When polar orthorhombic Hf0.5Zr0.5O2 (space group Pca2_1) with 6.25% of the cations replaced by Al and 6.25% by P (0 GPa, Hf14Zr14Al2P2O64 quasirandom supercell, single configuration, single domain, 1-axis on the long axis, 3-axis on the polarization vector as defined from cubic fluorite) is calculated with r2SCAN (remark: not checked against measurements), the e31 piezoelectric coefficient is -2.86 C m⁻², the e32 piezoelectric coefficient is -2.12 C m⁻², the e15 piezoelectric coefficient is -0.48 C m⁻² and the e24 piezoelectric coefficient is 0.47 C m⁻².